DFT results

According to GGA-PBEsol, Bi2FeAlO6 [R3] (+3% biaxial strain in the (0001) plane, other dimensions held) (remark: not the ground state) has a magnetic moment per atom of 0.50 μB/atom.

According to GGA-PBE, Al4GeSiS10 [Pmn21] ((001) in-plane biaxial strain of -0.8%) has a longest Al–X distance (X = first-shell neighbor) of 2.578 Å and a perpendicular strain ε⊥ along the (001) normal of 0.549 %.